Calculated properties

According to HSE06, the (110) surface plane of Nb-Rh-Co compound Nb2RhCo [P4/mmm] (d_slab = 5.9 Å) (remark: doubtful: it includes the strain energy of another functional's geometry) has a specific surface energy of 2.59 J/m2.
At the r2SCAN level, the (001) surface plane of Ca-Mg-In compound CaMgIn [Pnma] (d_slab = 8.7 Å) shows a specific surface energy of 0.83 J/m2.
At the PBEsol level, the (10-10) surface of Pt3Te2 [R32] (7.8 Å film) shows a specific surface energy of 0.79 J/m2.
At the MACE-MPA-0 (machine-learned potential) level, the (010) surface plane of scandium dioxide (ScO2) [C2/m] (d_slab = 10.1 Å) shows a specific surface energy of 1.22 J/m2.
According to PBEsol, the (11-20) surface plane of Zr4SiC2P [P-6m2] (d_slab = 6.7 Å) has a specific surface energy of 2.15 J/m2.
At the r²SCAN+D3(BJ)-ATM+SOC level, the (100) surface of BaAu2GaAl [I-4m2] (8.9 Å film) shows a specific surface energy of 1.02 J/m2.
At the vdW-DF level, the (11-20) surface plane of nickel tin antimonide (Ni2SnSb) [P-6m2] (d_slab = 5.9 Å) (remark: doubtful: it includes the strain energy of another functional's geometry) shows a specific surface energy of 1.10 J/m2.
According to HSE06, the (11-20) surface plane of Sc-Hf-Pd compound Sc3HfPd4 [R-3m] (d_slab = 11.6 Å) (remark: doubtful: it includes the strain energy of another functional's geometry) has a specific surface energy of 1.32 J/m2.